Calculated properties

Q: What does PET-OMat-S (machine-learned potential) give for ZrCu4Mg [F-43m, no. 216]?
A: The bulk modulus B_0 is 107 GPa.

Q: What does DFT-PBEsol give for PdNi [Cmcm, no. 63] (in the ferromagnetic phase)?
A: The formation energy from the elements is 0.07 eV per atom.